binary-encounter-Bethe (BEB) theory on G0W0 levels//ωB97X-D3(BJ) run on gaseous BF3(OMe2), name: (dimethyl ether)trifluoroboron (remark: this method missed its lab check) finished: peak electron-impact TICS = 12.1 Å²
DD-r2SCAN run on rutile SnO2 (space group P42/mnm), Y on Sn's site, net spin 1 μB at charge 0 and 0 μB at charge -1 finished: (0/-) acceptor level above the valence band = 1.19 eV, (0/-) acceptor level below the conduction band = 2.80 eV
PBEsol ΔSCF on r2SCAN geometries run on Ti3AlC(001)/a-HfO2/Ti3AlC(001) MIM structure, O atom (bonded to 2 Hf at 1.91 to 1.99 Å with an angle of 122°; 2.2 Å from the defect's centre; 2.3 Å into the amorphous HfO2 from the electrode's outer plane) at a Ti vacancy (in the electrode's outer plane) in a stack (remark: atoms' shifts narrowly missed their lab check; one small model of the interface; the stack's own moments are left out) finished: E_B(O 1s, with defect) − E_B(O 1s, same atom without defect) = -0.39 eV, initial-state contribution to the O 1s core-level shift relative to the same atom without the defect = -0.62 eV, contribution of final-state screening to the oxygen 1s XPS shift compared with the same atom without the defect = 0.23 eV
RPBE at r2SCAN's lattice run on BN (space group F-43m), Si on B's site next to interstitial H, charge 0, C3v symmetry finished: d(Si–H) at the defect = 1.427 Å